First-principles data

[r2SCAN+rVV10] YTeS in No. 71: density of electronic states at εF = 0.13 per eV per atom
[DFT (r2SCAN)] LaAu₂Al₄Si in No. 129: density of electronic states at εF = 0.21 per eV per atom
[DFT (r2SCAN)] ordered VW₀.₅Mo₀.₅ in No. 123: density of electronic states at εF = 0.71 per eV per atom
[DFT (r2SCAN)] ScMnCu₄Zn₂ in No. 123: density of electronic states at εF = 0.43 per eV per atom
[DFT (r2SCAN)] Ru₅Ir₃ in No. 25: density of electronic states at εF = 0.80 per eV per atom
[DFT (r2SCAN)] Mg₆InSn₂ in No. 71: density of electronic states at εF = 0.43 per eV per atom
[DFT (r2SCAN)] Sc₄CBi₂ in No. 139: density of electronic states at εF = 0.72 per eV per atom
[DFT (r2SCAN)] ordered NiSn₀.₅Ge₀.₅ in No. 187: density of electronic states at εF = 0.48 per eV per atom
[DFT (r2SCAN)] Rh3Se4 in P-1: density of electronic states at εF = 0.45 per eV per atom
[DFT (r2SCAN)] CoNi₅Ga₆ in No. 71: density of electronic states at εF = 0.37 per eV per atom
[DFT (r2SCAN)] Pd₄Pt₄Au in No. 139: density of electronic states at εF = 1.39 per eV per atom
[DFT (r2SCAN)] Ni₃As₂Se₂ in No. 12: density of electronic states at εF = 0.56 per eV per atom